Calculated properties

r2SCAN predicts that Fe6Co4NiPt [C2/m] (remark: doubtful: it includes the strain energy of another functional's geometry) has an excess enthalpy over a mechanical mixture of Cmmm Fe3Co2Ni and Cmmm Fe3Co2Pt of 0.451 meV atom⁻¹.